HSE06 on r²SCAN geometries predicts that an O atom (bonded to 1 In, 1 Ga and 1 Zn at 1.82 to 2.06 Å) (the 3rd highest in coupling of 3 such) in In-Ga-Zn oxide (amorphous, 1:3:6 metal atomic ratio) (defect-free, melt-quenched sample 7) (remark: such values missed their lab check; a learned potential made the glass) has a ¹⁷O NMR quadrupolar coupling parameter C_Q of 5.17 MHz.
r²SCAN on HSE06 geometries predicts that a lead-for-hafnium substitution in monoclinic hafnium oxide [P2₁/c] (charge +1, spin 1/2, about C1 symmetry, nucleus: O with 2 Hf at 2.05 to 2.16 Å and 1 Pb at 2.10 Å, 2.85 Å from the atom with the most spin) (remark: in a test radical the isotropic part was over 25% off the all-electron value) has an isotropic hyperfine interaction with the oxygen-17 nucleus of -5.16 MHz and an anisotropic part b of the ¹⁷O hyperfine interaction (A∥ = a_iso + 2b) of -6.71 MHz.